Simulation summary

Formula; Space group; Method; Remark; Highest-frequency Γ mode without LO–TO splitting [cm^-1]
Pb6S2SeTe3; C2/m, No. 12; r2SCAN; without LO-TO splitting; 158